Computed values

formula  symmetry  case  theory  remark  result
4H-SiC  -  substitutional Ga on the Si site paired with F in an interstitial position, most stable configuration of each charge state  hybrid DFT (HSE06)  the pair may not be bound; not checked against measurements  relaxation volume (charge -2, Fermi level at the valence band top) 13.5 Å³; relaxation volume (charge -2, Fermi level at the conduction band bottom) 12.8 Å³; slope of the formation energy with tensile biaxial strain in the (001) plane (charge -2, Fermi level at the valence band top) -286 meV/%; slope of the formation energy with tensile strain under uniaxial stress along [100] (charge -2, Fermi level at the valence band top, minimum over orientations) -123 meV/%; slope of the formation energy with tensile strain under uniaxial stress along [100] (charge -2, Fermi level at the valence band top, maximum over orientations) -109 meV/%
cubic GaAs  -  Ga-site vacancy paired with H in an interstitial position, most stable configuration of each charge state  DFT (r2SCAN)  -  relaxation volume (charge -1, Fermi level at the valence band top) -7.5 Å³; relaxation volume (charge -1, Fermi level at the conduction band bottom) -25.3 Å³; slope of the formation energy with tensile biaxial strain in the (001) plane (charge -1, Fermi level at the valence band top, minimum over orientations) 14 meV/%; slope of the formation energy with tensile biaxial strain in the (001) plane (charge -1, Fermi level at the valence band top, maximum over orientations) 51 meV/%; slope of the formation energy with tensile strain under uniaxial stress along [110] (charge -1, Fermi level at the valence band top, minimum over orientations) -9 meV/%; slope of the formation energy with tensile strain under uniaxial stress along [110] (charge -1, Fermi level at the valence band top, maximum over orientations) 41 meV/%
m-HfO₂  -  substitutional Sn on the Hf site paired with substitutional Ta on the Hf site, most stable configuration of each charge state  hybrid DFT (HSE06)  not checked against measurements  relaxation volume (charge -1, Fermi level at the valence band top) 10.4 Å³; relaxation volume (charge -1, Fermi level at the conduction band bottom) 10.4 Å³; slope of the formation energy with tensile biaxial strain in the (001) plane (charge -1, Fermi level at the valence band top) -133 meV/%; slope of the formation energy with tensile strain under uniaxial stress along [100] (charge -1, Fermi level at the valence band top) -85 meV/%
hexagonal GaN  -  substitutional As on the N site paired with substitutional Li on the Ga site, most stable configuration of each charge state  HSEsol  not checked against measurements  relaxation volume (charge -2, Fermi level at the valence band top) 15.4 Å³; relaxation volume (charge -2, Fermi level at the conduction band bottom) 3.7 Å³; slope of the formation energy with tensile biaxial strain in the (001) plane (charge -2, Fermi level at the valence band top) -271 meV/%; slope of the formation energy with tensile strain under uniaxial stress along [100] (charge -2, Fermi level at the valence band top) -91 meV/%
m-ZrO₂  -  substitutional Ga on the Zr site paired with substitutional Nb on the Zr site, most stable configuration of each charge state  DFT (r2SCAN)  not checked against measurements  relaxation volume (charge -1, Fermi level at the valence band top) -2.9 Å³; relaxation volume (charge -1, Fermi level at the conduction band bottom) -3.0 Å³
corundum (Al₂O₃)  -  substitutional Mg on the Al site paired with substitutional Zr on the Al site, most stable configuration of each charge state  DFT (r2SCAN)  not checked against measurements  relaxation volume (charge -1, Fermi level at the valence band top) 16.8 Å³; relaxation volume (charge -1, Fermi level at the conduction band bottom) 8.8 Å³
rhombohedral AlLaO₃  R-3c  substitutional Mg on the Al site paired with substitutional Si on the Al site, most stable configuration of each charge state  DD-r2SCAN  rough, as the host's stress is far from linear; not checked against measurements  relaxation volume (charge +2, Fermi level at the valence band top) 4.2 Å³; relaxation volume (charge +2, Fermi level at the conduction band bottom) 1.6 Å³
wurtzite AlN  P63mc  Sc on Al's site next to Ti on Al's site, in its lowest form at each charge  DD-r2SCAN  not checked against measurements  relaxation volume (charge +1, Fermi level at the valence band top) 9.7 Å³; relaxation volume (charge +1, Fermi level at the conduction band bottom) 16.7 Å³; slope of the formation energy with tensile biaxial strain in the (001) plane (charge +1, Fermi level at the valence band top) -179 meV/%; slope of the formation energy with tensile strain under uniaxial stress along [100] (charge +1, Fermi level at the valence band top, minimum over orientations) -66 meV/%; slope of the formation energy with tensile strain under uniaxial stress along [100] (charge +1, Fermi level at the valence band top, maximum over orientations) -60 meV/%